Computed values

C4IrSr3 (space group C2/m) was studied in r²SCAN, where its ωp equals 2.37 eV, its rms band velocity at the Fermi level equals 3.76 ×10⁵ m/s, its ρ0 × λ equals 34.2 ×10⁻¹⁶ Ω m², its minimum unscreened plasma frequency equals 1.60 eV, its largest principal value of ωp equals 2.81 eV and its resistivity × MFP along the best axis equals 24.9 ×10⁻¹⁶ Ω m².
Within r²SCAN, GaIrTh (space group P-62m) is found to have an ωp of 3.13 eV, an rms band velocity at the Fermi level of 3.71 ×10⁵ m/s, a ρ0 × λ of 19.2 ×10⁻¹⁶ Ω m², a minimum unscreened plasma frequency of 2.89 eV, a largest principal value of ωp of 3.56 eV and a resistivity × MFP along the best axis of 14.5 ×10⁻¹⁶ Ω m².
VMnRuGe (space group F-43m) was studied in r²SCAN, where its ωp equals 1.96 eV, its rms band velocity at the Fermi level equals 3.65 ×10⁵ m/s and its ρ0 × λ equals 47.2 ×10⁻¹⁶ Ω m².
Within r2SCAN+rVV10, tin antimonide (SnSb) (space group I4mm) is found to have an ωp of 7.07 eV, an rms band velocity at the Fermi level of 13.6 ×10⁵ m/s, a ρ0 × λ of 14.2 ×10⁻¹⁶ Ω m², a minimum unscreened plasma frequency of 2.80 eV, a largest principal value of ωp of 8.43 eV and a resistivity × MFP along the best axis of 10.2 ×10⁻¹⁶ Ω m².
AgAu4Ca5 (space group P4/mmm) was studied in r²SCAN, where its ωp equals 6.27 eV, its rms band velocity at the Fermi level equals 7.25 ×10⁵ m/s, its ρ0 × λ equals 10.1 ×10⁻¹⁶ Ω m², its minimum unscreened plasma frequency equals 6.20 eV, its largest principal value of ωp equals 6.40 eV and its resistivity × MFP along the best axis equals 10.1 ×10⁻¹⁶ Ω m².
Within r²SCAN, B4Ca2Rh5 (space group Fmmm) is found to have an ωp of 3.45 eV, an rms band velocity at the Fermi level of 3.99 ×10⁵ m/s, a ρ0 × λ of 18.9 ×10⁻¹⁶ Ω m², a minimum unscreened plasma frequency of 3.08 eV, a largest principal value of ωp of 3.72 eV and a resistivity × MFP along the best axis of 17.5 ×10⁻¹⁶ Ω m².
Cu2FeRh2 (space group R-3m) was studied in r²SCAN, where its ωp equals 4.78 eV, its rms band velocity at the Fermi level equals 4.39 ×10⁵ m/s, its ρ0 × λ equals 11.2 ×10⁻¹⁶ Ω m², its minimum unscreened plasma frequency equals 4.75 eV, its largest principal value of ωp equals 4.86 eV and its resistivity × MFP along the best axis equals 9.85 ×10⁻¹⁶ Ω m².
Am2AuPd3Si4 (space group P-4m2) was studied in r²SCAN, where its ωp equals 3.69 eV, its rms band velocity at the Fermi level equals 3.86 ×10⁵ m/s, its ρ0 × λ equals 15.4 ×10⁻¹⁶ Ω m², its minimum unscreened plasma frequency equals 2.86 eV, its largest principal value of ωp equals 4.04 eV and its resistivity × MFP along the best axis equals 13.7 ×10⁻¹⁶ Ω m².
Within r2SCAN+rVV10, Al2BrSr2 (space group R-3m) is found to have an ωp of 2.24 eV, an rms band velocity at the Fermi level of 4.06 ×10⁵ m/s, a ρ0 × λ of 40.6 ×10⁻¹⁶ Ω m², a minimum unscreened plasma frequency of 1.49 eV, a largest principal value of ωp of 2.53 eV and a resistivity × MFP along the best axis of 31.9 ×10⁻¹⁶ Ω m².
Hf3Ir12Zr (space group P4/mmm) was studied in r²SCAN, where its ωp equals 5.77 eV, its rms band velocity at the Fermi level equals 5.49 ×10⁵ m/s, its ρ0 × λ equals 8.89 ×10⁻¹⁶ Ω m², its minimum unscreened plasma frequency equals 5.55 eV, its largest principal value of ωp equals 5.88 eV and its resistivity × MFP along the best axis equals 8.55 ×10⁻¹⁶ Ω m².
Within r²SCAN, AgCaSnSr (space group F-43m) is found to have an ωp of 3.80 eV, an rms band velocity at the Fermi level of 5.02 ×10⁵ m/s and a ρ0 × λ of 20.4 ×10⁻¹⁶ Ω m².
Al7Cu16Er6 (space group Fm-3m) was studied in r²SCAN, where its ωp equals 2.30 eV, its rms band velocity at the Fermi level equals 2.75 ×10⁵ m/s and its ρ0 × λ equals 28.2 ×10⁻¹⁶ Ω m².